Task: estimate the r2SCAN meta-GGA result for the Cu<sub>Al</sub> defect in alpha-Al<sub>2</sub>O<sub>3</sub> (1 in every 16 substituted).
Answer: substitution energy 7.3 eV

Task: estimate the vdW-DF-cx result for the Ir<sub>Ge</sub> defect in chalcopyrite-type ZnGeP<sub>2</sub> (1 in every 8 substituted) (remark: doubtful: it includes the strain energy of another functional's geometry).
Answer: substitution energy 1.0 eV